| formula | space group | case | theory | remark | result |
|---|---|---|---|---|---|
| monoclinic HfO$_2$(001) hydroxylated to 7.6 bridged OH groups/nm² | - | F atom (bonded to Hf of the surface) of reacted ClF3 (split into ClF2 (on Hf and O) and F (on Hf)), coverage 0.95 per nm² | PBEsol ΔSCF on r2SCAN+rVV10 geometries | not checked against measurements; other products may be lower | core-level F 1s binding-energy shift (relative to F bonded to Cl in gaseous ClF3, a mean over 3 such atoms) -4.48 eV |
| bare In$_{0.5}$Ga$_{0.5}$As (110) substrate | - | F atom (bonded to As of the surface) of reacted SF6 (split into F3S (with no bond to the surface), F (on In), F (on As) and F (on Ga)), coverage 0.69 per nm² | HSE06 ΔSCF on r2SCAN+rVV10 geometries | not checked against measurements; the alloy is an ordered stand-in; other products may be lower | core-level F 1s binding-energy shift (relative to F bonded to S in gaseous SF6) -5.65 eV |
| bare monoclinic ZrO2(-111) | - | F atom (bonded to Si, and to Zr of the surface; F-Si 1.80 Å, F-surface Zr 2.22 Å) of intact adsorbed SiF4, coverage 0.75 per nm² | r2SCAN ΔSCF on r2SCAN+rVV10 geometries | not checked against measurements; at best metastable, as a reacted form is lower | core-level F 1s binding-energy shift (relative to F bonded to Si in gaseous SiF4) -4.02 eV; initial-state part of the F 1s shift (relative to F bonded to Si in gaseous SiF4) -1.63 eV; final-state (screening) part of the F 1s shift (relative to F bonded to Si in gaseous SiF4) -2.39 eV |
| pristine (0001) facet of α-phase Al$_2$O$_3$ | - | F atom (bonded to Al of the surface; F-surface Al 1.64 Å) of the adsorbed product of the step WF5* → WF4* + F* (earlier: WF6 dissociates at its bond to F), coverage 0.73 per nm² | PBEsol ΔSCF on r2SCAN+rVV10 geometries | not checked against measurements; the product may have lower forms | core-level F 1s binding-energy shift (relative to F bonded to W in gaseous WF6) -3.82 eV |
| amorphous Si$_3$N$_4$ surface with F and NH densities of 4.3 and 4.3 nm⁻², respectively | - | F atom (bonded to Si of the surface) of reacted WF6 (split into F5W (on N) and F (on Si)), coverage 0.86 per nm² | HSE06 ΔSCF on r2SCAN+rVV10 geometries | not checked against measurements; one small patch, and a learned potential made the glass; the surface is metastable, as it has a lower form; other products may be lower | core-level F 1s binding-energy shift (relative to F bonded to W in gaseous WF6) -2.32 eV |
| α-quartz GeO$_2$ | - | (Hf$_{Ge}$–F$_{O}$) defect complex, charge +1, atom: F with 1 Ge at 1.73 Å, part of the defect | HSE06 ΔSCF on r2SCAN geometries | such values missed their lab check, which had only other elements | core-level F 1s binding-energy shift (relative to F on O's site at charge +1) -2.18 eV |
| bare C54-TiSi2(001) | - | F atom (bonded to C, and to Ti of the surface) of intact adsorbed CF3, coverage 0.64 per nm² | RPBE ΔSCF on r2SCAN+rVV10 geometries | not checked against measurements; the thin slab distorts; the surface is metastable, as it has a lower form | core-level F 1s binding-energy shift (relative to F bonded to H in gaseous HF, after adding the adsorbate-free surface's work function) -3.54 eV |
| clean (100) surface of copper | - | F atom (bonded to 2 Cu of the surface) of adsorbed atomic F, coverage 0.99 per nm² | r2SCAN ΔSCF on r2SCAN+rVV10 geometries | not checked against measurements | core-level F 1s binding-energy shift (relative to F bonded to H in gaseous HF, after adding the adsorbate-free surface's work function) -6.92 eV; initial-state part of the F 1s shift (relative to F bonded to H in gaseous HF, after adding the adsorbate-free surface's work function) -1.35 eV; final-state (screening) part of the F 1s shift (relative to F bonded to H in gaseous HF, after adding the adsorbate-free surface's work function) -5.57 eV |
| CaF2 | Fm-3m | Y on Ca's site next to a vacancy of Ca, charge -1, atom: F with 1 Y at 2.18 Å and 2 Ca at 2.32 Å, 2.2 Å from the defect | HSE06 ΔSCF on r2SCAN geometries | such values missed their lab check, which had only other elements | core-level F 1s binding-energy shift (relative to the perfect crystal) -0.42 eV |
| dimerized Si(100) (2×1) with a monolayer of H, one on each dimer atom | - | F atom (bonded to Si of the surface) of adsorbed atomic F, coverage 0.85 per nm² | PBEsol ΔSCF on r2SCAN+rVV10 geometries | not checked against measurements; a bond of the surface opens | core-level F 1s binding-energy shift (relative to F bonded to H in gaseous HF) -4.19 eV |
| hydroxylated (0001) slab of hexagonal La$_2$O$_3$ (OH coverage: 10.0 nm⁻²) | - | F atom (in F5W; bonded to W, and to 2 La of the surface) of the adsorbed product of the step O-H* + WF6 → O-WF5* + HF, coverage 0.83 per nm² | r2SCAN ΔSCF on r2SCAN+rVV10 geometries | not checked against measurements; one of several forms of this termination; the surface is metastable, as it has a lower form; the product may have lower forms; a little less sure, as it converged slowly | core-level F 1s binding-energy shift (relative to F bonded to W in gaseous WF6) -5.43 eV; final-state (screening) part of the F 1s shift (relative to F bonded to W in gaseous WF6) -1.33 eV |
| clean (0001) surface of cobalt | - | F atom (bonded to Hf; one of 2 alike) of intact adsorbed HfF4, coverage 1.19 per nm² | r2SCAN ΔSCF on r2SCAN+rVV10 geometries | not checked against measurements | core-level F 1s binding-energy shift (relative to F bonded to Hf in gaseous HfF4, after adding the adsorbate-free surface's work function) -3.09 eV; initial-state part of the F 1s shift (relative to F bonded to Hf in gaseous HfF4, after adding the adsorbate-free surface's work function) -0.78 eV; final-state (screening) part of the F 1s shift (relative to F bonded to Hf in gaseous HfF4, after adding the adsorbate-free surface's work function) -2.31 eV |
| cubic Sc2O3 | Ia-3 | F on O's site next to a vacancy of Sc, charge -2, on the Sc site with 6 O at 2.12 Å, atom: F with 3 Sc at 2.11 to 2.24 Å and 2 O at 2.63 to 2.65 Å, part of the defect | PBEsol ΔSCF on r2SCAN geometries | such values missed their lab check, which had only other elements | core-level F 1s binding-energy shift (relative to F on O's site at charge +1) -1.29 eV |
| clean (111) surface of iridium | - | F atom (bonded to S; F-S 1.67 Å; one of 2 alike) of intact adsorbed SF4, coverage 0.98 per nm² | RPBE ΔSCF on r2SCAN+rVV10 geometries | not checked against measurements; at best metastable, as a reacted form is lower | core-level F 1s binding-energy shift (relative to F bonded to S in gaseous SF4, F-S 1.66 Å, after adding the adsorbate-free surface's work function) -2.63 eV |
| buckled-dimer Si$_{0.5}$Ge$_{0.5}$(100)p(2×2) surface without adsorbates | - | F atom (bonded to Si of the surface) of reacted BF3 (split into BF2 (on Ge) and F (on Si)), coverage 0.82 per nm² | r2SCAN ΔSCF on r2SCAN+rVV10 geometries | not checked against measurements; one random arrangement of the alloy; other products may be lower | core-level F 1s binding-energy shift (relative to F bonded to B in gaseous BF3) -4.45 eV; initial-state part of the F 1s shift (relative to F bonded to B in gaseous BF3) -1.05 eV; final-state (screening) part of the F 1s shift (relative to F bonded to B in gaseous BF3) -3.40 eV |
| clean (110) surface of molybdenum | - | F atom (bonded to C, and to Mo of the surface; F-C 1.45 Å, F-surface Mo 2.34 Å; one of 2 alike) of intact adsorbed hexafluorobutadiene, coverage 0.89 per nm² | RPBE ΔSCF on r2SCAN+rVV10 geometries | not checked against measurements; at best metastable, as a reacted form is lower | core-level F 1s binding-energy shift (relative to F bonded to C in gaseous C4F6, F-C 1.31 Å, after adding the adsorbate-free surface's work function) -4.33 eV |